HSE06 at r2SCAN's lattice run on 4H-SiC (P63mc), Mg on Si's site next to Mg on Si's site, 4H polytype, charge -1, C1 but nearly Cs symmetry (remark: the ground state's spin is unsure) finished: mean distance from Mg to 4 C neighbours (for the defect's Mg) = 2.091 Å